| Formula | System | Theory | Remark | Result |
|---|---|---|---|---|
| the reaction Ru(EtCp)(dmpd)* → Ru(cyclo[C(CHCH3)CHCHCHCH])(dmpd)* + H* on Ru(0001) precovered with 10.1 H per nm² | 1.59 nm² cell, dmpd: 2,4-dimethylpentadienyl | rev-vdW-DF2 | the search may have missed a lower arrangement of the layer | length of the breaking C-H bond in the transition state 1.44 Å; imaginary frequency of the transition state (magnitude, rigid slab) 845 cm⁻¹; net adsorbate charge at the transition state from Bader analysis -0.03 e; ZPE correction to the forward barrier -0.18 eV |
| reaction Mo(Cp)* + O* → Mo(cyclo[CCHCHCHCH])* + OH* on Mo(321) | - | rev-vdW-DF2 | - | length of the breaking C-H bond in the transition state 1.50 Å; d(H–O) at the transition state for the incipient bond 1.26 Å; imaginary frequency of the transition state (magnitude, rigid slab) 1478 cm⁻¹; net adsorbate charge at the transition state from Bader analysis -1.95 e; ZPE correction to the forward barrier -0.11 eV |
| step in which adsorbed CH₃CO and adsorbed O react to give adsorbed CH₂CO and adsorbed OH on Ir(211) | - | rev-vdW-DF2 | the barrier may be too low, as DFT didn't follow the whole path | length of the breaking C-H bond in the transition state 1.67 Å; d(H–O) at the transition state for the incipient bond 1.07 Å; imaginary frequency of the transition state (magnitude, rigid slab) 68 cm⁻¹; net adsorbate charge at the transition state from Bader analysis -0.95 e; ZPE correction to the forward barrier -0.09 eV |